Simulation summary

Task: estimate the transition-state theory on rev-vdW-DF2//r2SCAN+rVV10 (no better than guessing on published processes) result for the initial uptake of GeCl4 with no inhibitor on (2×1)-reconstructed Si₀.₅Ge₀.₅(100) with every dimer atom capped by one H, versus a-SiO₂ bearing 4.1 OH nm⁻² (precursor at 10 Pa) (remark: this method missed its lab check on sticking probabilities; first steps on ideal surfaces, not a film's selectivity; one patch of a glass that a learned potential made; the limits are for a further step that takes 1 s or no time; the reference surface relaxed to a lower form; the slab has a lower form; this approach missed its lab check on selectivity; uptake on H-terminated SiGe may be too low; uptake on SiO2 may be too high).
Answer: lower limit of log10 of the uptake rate on H-terminated SiGe over that on SiO2 (400 °C) -4.1, lower limit of log10 of the uptake rate on H-terminated SiGe over that on SiO2 (500 °C) -3.6, lower limit of log10 of the uptake rate on H-terminated SiGe over that on SiO2 (600 °C) -3.1, upper limit of log10 of the uptake rate on H-terminated SiGe over that on SiO2 (400 °C) -1.0, upper limit of log10 of the uptake rate on H-terminated SiGe over that on SiO2 (500 °C) -0.7 and upper limit of log10 of the uptake rate on H-terminated SiGe over that on SiO2 (600 °C) -0.5